Compound & Case & Method & Remark & Stable defect charge at E$_F$ − E$_V$ = 0, with E$_V$ that of Si [e] & q(E$_F$ = E$_C$), Si [e] \\
\hline
H_i near the SiO$_2$/Si(001) interface in model 2 & Δz = 1.3 Å into Si from interface 1, 2 Si bonded in the +1 state, 1 Si in the -1 state & hybrid DFT (HSE06) & one site in one model; shallow levels aren't counted & 1 & -1 \\
an O vacancy with added H near the interface of Al-doped HfO2/SiO2 on Si(001) & 0.5 Å into the amorphous SiO2 from interface 2, the first interface of SiO2 with HfO2 & HISS & one site in one model; shallow levels aren't counted; the passivant doesn't stay bonded at the defect; includes a wider rearrangement of the stack & 1 & -1 \\
B substituting for the Si atom at a dangling-bond site (three Si back bonds) near the HfO$_2$/Si(001) interface & at a depth of 0.7 Å in Si, measured from interface 2 between its lower (001) face and HfO$_2$ & TASK & one site in one model; shallow levels aren't counted & 0.00 & -1 \\
complex of one nitrogen vacancy and 2 hydrogen atoms near the interface of Si$_2$N$_2$O on Si(001) & d$_{int}$ = 0.2 Å (in Si, from interface #1) & HISS & one site in one model; shallow levels aren't counted; the passivant doesn't stay bonded at the defect & 1 & -1 \\